Calculated properties

Formula & Symmetry & Functional & Remark & Directional harmonic mean hole mass ⟨1/mh*⟩⁻¹ [m0] \\
\hline
ScInGa2Al4N8 & I4mm & DFT-PBE & doubtful: the gap is so narrow that the bands may be inverted & 0.547 \\